First-principles data

* Mg2Cd3O5 (C2/m), neutral Mg vacancy, 30-atom cell, from the pure elements: DFT (PBE) formation energy 6.86 eV
* ScInN₂ (scandium indium nitride) (No. 123): rSCAN theoretical smallest direct gap 1.476 eV